We ran HSE06 on the samarium tin oxide Sm$_{2}$Sn$_{2}$O$_{7}$ in Fd$\bar{3}$m (remark: 4f levels left out) and found that its calculated E$_{g}$^dir is 4.58 eV and its calculated SOC-corrected band gap is 4.56 eV. We ran HSE06 on Ag$_{16}$CuCd$_{8}$Si$_{7}$O$_{32}$ in P1 and found that its calculated E$_{g}$^dir is 1.05 eV. When the strontium tin arsenide Sr$_{14}$Sn$_{3}$As$_{12}$ in R3 is calculated with HSE06, the calculated E$_{g}$^dir is 1.51 eV and the calculated SOC-corrected band gap is 1.46 eV. We ran HSE06+D3 on Tl2CdSnTe4 in I-42m and found that its calculated E$_{g}$^dir is 0.66 eV, its calculated SOC-corrected band gap is 0.38 eV, its density is 7.81 g/cm3 and its energy above the lowest-energy combination of other phases is -23 meV per atom. We ran HSE06 on the magnesium indium selenide Mg$_{3}$In$_{2}$Se$_{6}$ in R3 and found that its calculated E$_{g}$^dir is 2.00 eV. We ran HSE06 on PbZnIn2O6 in R3 and found that its calculated E$_{g}$^dir is 1.87 eV. When Mg$_{2}$ZnSe$_{2}$S in Cmc2$_{1}$ is calculated with HSE06, the calculated E$_{g}$^dir is 3.54 eV. We ran r2SCAN on Th3Ni3As4 in I-43d and found that its calculated E$_{g}$^dir is 1.28 eV.